formula; symmetry; theory; remark; highest optical phonon frequency at Γ [cm⁻¹]
YCaSbS; R3m; PET-OMat-S (machine-learned potential); without LO-TO splitting; 201
GaAlFe6Si4; I4/mmm; DFT-r2SCAN; without LO-TO splitting; 454